According to B2GP-PLYP-D3(BJ)//ωB97X-D3(BJ), the dissociative attachment process e + SiF₂Cl → Cl + SiF₂⁻ in the gas phase (remark: not checked against measurements) has a 0 K thermochemical threshold energy of 2.36 eV.